α-cristobalite SiO2(101) with 4.9 single silanols per nm², Hf atom (in C6H19GaHfN3O2; bonded to O and 3 N) of the adsorbed product of the step Ga-O-H* + Hf(NMe2)4 → Ga-O-Hf(NMe2)3* + HNMe2 (earlier: GaMe3 binds at O-H and loses Me as CH4, then H2O replaces the grafted group's Me with OH, releasing CH4 (twice)), coverage 0.61 per nm² / r2SCAN+rVV10 (remark: the product may have lower forms) / Hf–O bond length 1.92 Å / d_min(Hf–N) 2.00 Å / Hf-N bond length (max) 2.12 Å / vertical offset Δz from the highest non-H atom of the pre-adsorption surface 2.7 Å